Simulation summary

We ran r2SCAN+rVV10 on the etch step (*Ge)2(*SiCl)SiCl + Cl(g) → (*Ge)2SiCl2 + *SiCl• (Cl• breaking the Si-Si dimer bond; Ge in place of two of the site's Si neighbours) on dimer-reconstructed Si(100)-(2×1) surface with each dimer atom capped by one Cl (1.18 nm² cell) (remark: not checked against measurements; without the halogen atom's spin-orbit coupling) and found that its pre-reaction adsorption energy, negative for a bound state is -0.30 eV.
We ran ωB97M-V//r2SCAN+rVV10 on the reaction O-Si(nPr)(OMe)2* + H2O → O-Si(nPr)(OH)(OMe)* + MeOH (co-reactant's ligand exchange; following O-H* + Si(nPr)(OMe)3 → O-Si(nPr)(OMe)2* + MeOH; the grafted Si is bonded to one O of the surface) on OH-terminated α-cristobalite SiO2(101), 4.9 single SiOH/nm² (1.63 nm² cell) (remark: not checked against measurements) and found that its adsorption energy prior to reaction, negative for binding is -0.66 eV, its energy of reaction between isolated reactants and isolated products is 0.17 eV, its reaction energy for the lowest-energy site found, between separated reactants and separated products is -0.02 eV, its energy change from separated reactants to products still adsorbed on the surface is -0.41 eV and its energy of desorption of the gaseous product is 0.58 eV.